Calculated properties

Q: What does r2SCAN meta-GGA give for PtGaSe (space group P21/c)?
A: The E_form is -0.6 eV atom⁻¹.

Task: estimate the r2SCAN meta-GGA result for AlMg9 (space group P-6m2, no. 187).
Answer: E_form 0.0 eV atom⁻¹

Task: estimate the r2SCAN meta-GGA result for Ta8C5 (space group P63mc).
Answer: E_form -0.6 eV atom⁻¹

Task: estimate the r2SCAN+U result for CaCo3As8O16 (space group P-4b2).
Answer: E_form -1.5 eV atom⁻¹

Task: estimate the r2SCAN+U result for K2O8V3 (space group P4bm, no. 100).
Answer: E_form -2.4 eV atom⁻¹

Q: What does r2SCAN meta-GGA give for ordered W0.5Mo0.5O3 (space group P-6, no. 174)?
A: The E_form is -2.1 eV atom⁻¹.

Q: What does r2SCAN meta-GGA give for GaPt2Si (space group P21/m, no. 11)?
A: The E_form is -0.8 eV atom⁻¹.

Q: What does r2SCAN+rVV10 give for LiTiW6Si14N28 (space group R3)?
A: The E_form is -1.2 eV atom⁻¹.

Q: What does r2SCAN+rVV10 give for Cr3O12Sc2 (space group Fmm2, no. 42)?
A: The E_form is -2.4 eV atom⁻¹.

Task: estimate the r2SCAN meta-GGA result for FeNi3P10Si2 (space group P-1, no. 2).
Answer: E_form -0.3 eV atom⁻¹

Q: What does r2SCAN+D4 give for Al2GaSe3 (space group P63/mcm, no. 193)?
A: The E_form is -0.8 eV atom⁻¹.

Q: What does r2SCAN meta-GGA give for Al3Pd12Ta (space group P4/mmm, no. 123)?
A: The E_form is -0.6 eV atom⁻¹.